Simulation summary

Within PBEsol, the trigonal TaNbN(112̄0) surface (P3̄m1) (9.3 Å film) is found to have a surface energy of 3.0 J/m².